{"compound": "surface reaction CH₃CH(CH₃)NC_ads → CH₃CH(CH₂)NC_ads + H_ads on single-crystal Ni(111)", "method": "harmonic transition-state theory on r²SCAN+rVV10//rev-vdW-DF2", "remark": "the same calculation in rev-vdW-DF2 missed its lab check on barriers", "log₁₀ of the forward rate constant kf (s⁻¹) at 200 °C": 3.7, "log₁₀ of the forward rate constant kf (s⁻¹) at 300 °C": 5.2, "log₁₀ of the forward rate constant kf (s⁻¹) at 400 °C": 6.2, "log10 of the reverse reaction rate per site in s⁻¹ at unit coverages and 300 °C": 8.0}
{"compound": "low-density amorphous structure of InGaZnO₄ at 5.53 grams per cubic centimetre", "system": "O atom (bonded to 2 Ga and 1 Zn at 1.84 to 2.05 Å), quenched, defect-free, sample ID 4", "method": "DFT-r2SCAN", "remark": "such values missed their lab check; a learned potential made the glass", "nuclear quadrupole coupling constant C_Q of ¹⁷O [MHz]": 4.82, "EFG tensor asymmetry": 0.35}